amorphous InGaZnO4 (cooled at 3 K/ps), O atom (neighbours Ga at 1.89 Å (which has 4 O), Zn at 1.96 Å (4 O), Zn at 2.02 Å (4 O), Ga at 2.09 Å (3 O); 3.23 Å from the defect) at an O vacancy holding one H (charge -1; as H on metal; the missing O was bonded to 2 Ga and 1 Zn; nearest metals Ga at 1.6 Å, Zn at 1.7 Å, Ga at 2.1 Å, Ga at 3.1 Å and Zn at 3.5 Å) by r2SCAN ΔSCF (remark: not checked against measurements; a learned potential made the glass; it may ionize in a larger cell; metals trap two of the electrons, and in HSE06 such forms are almost never as stable as charge +1; without the cell's charged background, about 0.2 eV higher per unit of positive charge) -> O 1s core-level binding energy shift relative to the O average in the defect-free film 0.44 eV